Formula & Space group & Theory & Result \\
\hline
MgLa$_3$Al$_2$ & P4/mmm & PBEsol & elastic modulus C$_{33}$ 53.67 GPa; elastic modulus C$_{44}$ 40.39 GPa; Hill-averaged Poisson ratio 0.283; isotropic aggregate V$_P$ 3.898 km/s; polycrystalline transverse sound velocity 2.146 km/s; Debye temperature from elastic constants 235.9 K \\
MoPt$_5$ & P$\bar{6}$2m & PBEsol & elastic modulus C$_{33}$ 449.9 GPa; elastic modulus C$_{44}$ 43.22 GPa; Hill-averaged Poisson ratio 0.381; isotropic aggregate V$_P$ 4.494 km/s; polycrystalline transverse sound velocity 1.972 km/s; Debye temperature from elastic constants 268.7 K \\
Hf$_5$CN$_4$ & I4/mmm & PBEsol & elastic modulus C$_{33}$ 597.7 GPa; elastic modulus C$_{44}$ 143.1 GPa; Hill-averaged Poisson ratio 0.234; isotropic aggregate V$_P$ 6.119 km/s; polycrystalline transverse sound velocity 3.604 km/s; Debye temperature from elastic constants 525.7 K \\
CaY$_2$GaO & P4/mmm & PBEsol & elastic modulus C$_{33}$ 148.7 GPa; elastic modulus C$_{44}$ 54.12 GPa; Hill-averaged Poisson ratio 0.212; isotropic aggregate V$_P$ 5.636 km/s; polycrystalline transverse sound velocity 3.408 km/s; Debye temperature from elastic constants 412.0 K \\
Mg2Rh3Ge2 & R-3m & PBEsol & elastic modulus C$_{33}$ 152.6 GPa; elastic modulus C$_{44}$ 57.45 GPa; Hill-averaged Poisson ratio 0.307; isotropic aggregate V$_P$ 5.139 km/s; polycrystalline transverse sound velocity 2.713 km/s; Debye temperature from elastic constants 361.7 K \\
RuPt$_2$Al$_4$ & R$\bar{3}$m & PBEsol & elastic modulus C$_{33}$ 299.5 GPa; elastic modulus C$_{44}$ 82.28 GPa; Hill-averaged Poisson ratio 0.284; isotropic aggregate V$_P$ 5.596 km/s; polycrystalline transverse sound velocity 3.075 km/s; Debye temperature from elastic constants 413.8 K \\
MgZrSb & P4/nmm & PBEsol & elastic modulus C$_{33}$ 163.1 GPa; elastic modulus C$_{44}$ 34.18 GPa; Hill-averaged Poisson ratio 0.274; isotropic aggregate V$_P$ 4.720 km/s; polycrystalline transverse sound velocity 2.634 km/s; Debye temperature from elastic constants 308.4 K \\
GaSn$_2$Bi & I$\bar{4}$2d & r2SCAN & elastic modulus C$_{33}$ 63.00 GPa; elastic modulus C$_{44}$ 26.72 GPa; Hill-averaged Poisson ratio 0.282; isotropic aggregate V$_P$ 3.331 km/s; polycrystalline transverse sound velocity 1.837 km/s; Debye temperature from elastic constants 188.4 K \\
Ga$_2$SiTe & I$\bar{4}$2d & PBEsol & elastic modulus C$_{33}$ 88.88 GPa; elastic modulus C$_{44}$ 39.49 GPa; Hill-averaged Poisson ratio 0.266; isotropic aggregate V$_P$ 4.561 km/s; polycrystalline transverse sound velocity 2.575 km/s; Debye temperature from elastic constants 288.5 K \\
Sc$_6$Sb$_2$P & P$\bar{6}$2m & HSE06 & elastic modulus C$_{33}$ 156.8 GPa; elastic modulus C$_{44}$ 68.82 GPa; Hill-averaged Poisson ratio 0.213 \\
Nb$_3$Cu$_2$ & I4/mmm & PBEsol & elastic modulus C$_{33}$ 294.8 GPa; elastic modulus C$_{44}$ 59.14 GPa; Hill-averaged Poisson ratio 0.341; isotropic aggregate V$_P$ 5.415 km/s; polycrystalline transverse sound velocity 2.657 km/s; Debye temperature from elastic constants 357.9 K \\
In5AlN4P2 & P3m1 & HSE06 & elastic modulus C$_{33}$ 212.6 GPa; elastic modulus C$_{44}$ 34.25 GPa; Hill-averaged Poisson ratio 0.338; calculated Vickers hardness (empirical relation) 6.014 GPa \\
TiVC & I$\bar{4}$m2 & PBEsol & elastic modulus C$_{33}$ 283.8 GPa; elastic modulus C$_{44}$ 99.46 GPa; Hill-averaged Poisson ratio 0.285; isotropic aggregate V$_P$ 7.870 km/s; polycrystalline transverse sound velocity 4.313 km/s; Debye temperature from elastic constants 626.0 K \\
Zr$_3$CuAl$_3$Si$_2$ & P$\bar{6}$2m & PBEsol & elastic modulus C$_{33}$ 217.2 GPa; elastic modulus C$_{44}$ 113.1 GPa; Hill-averaged Poisson ratio 0.254; isotropic aggregate V$_P$ 6.736 km/s; polycrystalline transverse sound velocity 3.870 km/s; Debye temperature from elastic constants 504.7 K \\
AgBGeO$_4$ & I$\bar{4}$ & PBEsol & elastic modulus C$_{33}$ 152.5 GPa; elastic modulus C$_{44}$ 35.87 GPa; Hill-averaged Poisson ratio 0.359; isotropic aggregate V$_P$ 5.856 km/s; polycrystalline transverse sound velocity 2.749 km/s; Debye temperature from elastic constants 404.1 K \\
Cs2AgBiCl6 & I4/m & PBEsol & elastic modulus C$_{33}$ 45.49 GPa; elastic modulus C$_{44}$ 4.64 GPa; Hill-averaged Poisson ratio 0.384; isotropic aggregate V$_P$ 2.973 km/s; polycrystalline transverse sound velocity 1.292 km/s; Debye temperature from elastic constants 139.2 K \\
Sc$_5$Ru$_4$Rh & P4/mmm & PBEsol & elastic modulus C$_{33}$ 265.0 GPa; elastic modulus C$_{44}$ 49.22 GPa; Hill-averaged Poisson ratio 0.328; isotropic aggregate V$_P$ 5.557 km/s; polycrystalline transverse sound velocity 2.809 km/s; Debye temperature from elastic constants 372.7 K \\
Ti2Co2Pd & P4/mbm & PBEsol & elastic modulus C$_{33}$ 268.5 GPa; elastic modulus C$_{44}$ 71.55 GPa; Hill-averaged Poisson ratio 0.349; isotropic aggregate V$_P$ 5.867 km/s; polycrystalline transverse sound velocity 2.827 km/s; Debye temperature from elastic constants 401.9 K \\
Ba2AuCuAs2 & P-6m2 & PBEsol & elastic modulus C$_{33}$ 76.84 GPa; elastic modulus C$_{44}$ 32.05 GPa; Hill-averaged Poisson ratio 0.264; isotropic aggregate V$_P$ 3.727 km/s; polycrystalline transverse sound velocity 2.109 km/s; Debye temperature from elastic constants 237.2 K \\
Ca$_2$AuO$_2$Br & R$\bar{3}$m & PBEsol & elastic modulus C$_{33}$ 112.5 GPa; elastic modulus C$_{44}$ 17.05 GPa; Hill-averaged Poisson ratio 0.337; isotropic aggregate V$_P$ 4.087 km/s; polycrystalline transverse sound velocity 2.028 km/s; Debye temperature from elastic constants 252.3 K \\
Ti$_5$In$_4$Al & P4/mmm & PBEsol & elastic modulus C$_{33}$ 163.7 GPa; elastic modulus C$_{44}$ 91.72 GPa; Hill-averaged Poisson ratio 0.259; isotropic aggregate V$_P$ 5.409 km/s; polycrystalline transverse sound velocity 3.086 km/s; Debye temperature from elastic constants 390.4 K \\
Mg$_3$LaAl$_8$ & P3m1 & HISS & elastic modulus C$_{33}$ 127.6 GPa; elastic modulus C$_{44}$ 37.15 GPa; Hill-averaged Poisson ratio 0.274 \\
TaW$_4$Ir$_5$ & P4/mmm & PBEsol & elastic modulus C$_{33}$ 604.0 GPa; elastic modulus C$_{44}$ 229.8 GPa; Hill-averaged Poisson ratio 0.265; isotropic aggregate V$_P$ 5.396 km/s; polycrystalline transverse sound velocity 3.053 km/s; Debye temperature from elastic constants 410.9 K \\
HfTe & P4/nmm & r2SCAN+rVV10 & elastic modulus C$_{33}$ 41.21 GPa; elastic modulus C$_{44}$ 29.93 GPa; Hill-averaged Poisson ratio 0.222 \\